simple cubic BaBiO₃, (310) surface by r2SCAN+rVV10 (remark: perhaps lowered by a distortion) => surface energy σ 0.7 J/m^2
RbAlO2 (I-42d), (110) surface by r2SCAN => surface energy σ 1.3 J/m^2
V₂RuOs (Fm3̄m, No. 225), (211) surface by r2SCAN => surface energy σ 2.9 J/m^2
YBO₃ (Pnma, No. 62), (301) surface by r2SCAN => surface energy σ 1.0 J/m^2
Sr₄ZrO₆ (R3̄c, No. 167), (112̄0) surface by r2SCAN => surface energy σ 0.8 J/m^2
Zr15SnO32 (P1), (111) surface by r2SCAN => surface energy σ 1.2 J/m^2
LiSiB (F-43m), (331) surface by r2SCAN+rVV10 (remark: may be polar) => surface energy σ 2.0 J/m^2
MgCu2Ga3 (P4mm), (001) surface by r2SCAN => surface energy σ 0.9 J/m^2
Ho₃Cu₇Si₄ (C2/m, No. 12), (111) surface by r2SCAN => surface energy σ 1.6 J/m^2
Pb₂TeSe (R3̄m, No. 166), (101̄7) surface by r2SCAN+rVV10 => surface energy σ 0.4 J/m^2
CsCl-type NiGa, (221) surface, treated as non-magnetic by r2SCAN => surface energy σ 1.4 J/m^2
Hf₄Al₃ (P6/mmm, No. 191), (101̄1) surface by r2SCAN => surface energy σ 2.2 J/m^2
Rh₂GaGe₂ (P3̄m1, No. 164), (022̄1) surface by r2SCAN => surface energy σ 1.1 J/m^2
Ti₂TcCo (Fm3̄m, No. 225), (311) surface by r2SCAN => surface energy σ 2.9 J/m^2
Sr₃Ni₂O₆ (I4/mmm, No. 139), (101) surface by r2SCAN => surface energy σ 0.9 J/m^2
SrAl(HAsO₄)(AsO₄)·2H₂O (P2₁, No. 4), (102̄) surface by r2SCAN+rVV10 => surface energy σ 0.5 J/m^2